Calculated properties

With r2SCAN+rVV10, we obtain for single Sn atom on free-standing monolayer 1H-WSe2 with a single W vacancy (in the ground-state configuration) a z coordinate relative to the sheet's mid-plane of 0.00 Å, a net Bader charge of Sn of 1.33 e, a m_Hirshfeld(Sn) of 0.06 μB, a net magnetic moment (spin) of 2 μB and a nearest-neighbor Sn–Se distance of 2.64 Å.

With r2SCAN+rVV10, we obtain for one potassium atom on an unsupported 1T-phase TiS2 monolayer with one sulfur vacancy on the upper side (at its adsorption site for approach from above) (remark: this method missed its lab check) a z coordinate relative to the sheet's mid-plane of 3.77 Å.